Calculated properties

With r2SCAN+rVV10 shifted to the HSE06 gap, we obtain for CsAgBrF [P6<sub>3</sub>mc, No. 186] an absorption threshold for vertical transitions at α = 1 μm⁻¹ of 3.40 eV, a theoretical E<sub>onset</sub> − E<sub>g</sub> of 0.02 eV, an absorption threshold for vertical transitions at α = 10 μm⁻¹ of 5.75 eV, a direct-transition absorption coefficient α(589 nm) of 0.00 per μm and a maximum theoretical PV efficiency for a 0.5-micrometer-thick absorber (direct absorption only) of 1.7 %. Calculations on Tm<sub>3</sub>AuO<sub>6</sub> [P-1, No. 2] with r2SCAN shifted to the HSE06 gap (remark: 4f levels left out) yield an absorption threshold for vertical transitions at α = 1 μm⁻¹ of 3.72 eV, a theoretical E<sub>onset</sub> − E<sub>g</sub> of 0.14 eV, an absorption threshold for vertical transitions at α = 10 μm⁻¹ of 4.27 eV, a direct-transition absorption coefficient α(589 nm) of 0.00 per μm and a maximum theoretical PV efficiency for a 0.5-micrometer-thick absorber (direct absorption only) of 0.5 %.